With PBEsol+U, we obtain for anhydrous copper nitroprusside (CuFeC5N6O) (+2.4% biaxial strain in (001), no Poisson relaxation) a maximum atom-resolved spin moment of 0.764 μB.
Calculations on chalcopyrite copper aluminum ditelluride (P = 0.5 GPa) with r2SCAN meta-GGA yield a calculated energy band gap of 1.69 eV. Experimentally, CuAlTe2 (chalcopyrite, I-42d) at ambient pressure has a band gap of 2.06 eV (300 K).
Calculations on hexagonal Ag5Sr [P6/mmm, #191] (-3% (11-20) biaxial strain) with HSE06 hybrid DFT yield a density of states N(E) averaged over approximately E_F ± 0.2 eV of 0.320 states/eV per atom, a strain energy per atom of 12.78 meV/atom and a mean in-plane stress (negative in compression) of -3.012 GPa.
Calculations on triclinic Al3Gd2LaTe6 [P1, #1] with HSE06 hybrid DFT yield a net magnetization of 1.17 μ_B/atom.